First-principles data

Task: estimate the r²SCAN result for Ir2Si3 (space group P63/mmc).
Answer: reflectance (450 nm) 41 %, reflectance (550 nm) 44 %, reflectance (633 nm) 46 % and reflectance (650 nm) 47 %